DFT results

compound & symmetry & functional & shear modulus [GPa] & Young's modulus of elasticity [GPa] & negative ratio of transverse to axial strain & theoretical density [g/cm^3] & bulk modulus of elasticity [GPa] & universal anisotropy index (5G_V/G_R + K_V/K_R − 6) \\
\hline
rhombohedral La₈PSe₄S₃ & R-3m & r2SCAN+rVV10 & 41.7 & 106 & 0.28 & 5.98 & 78.9 & 2.0 \\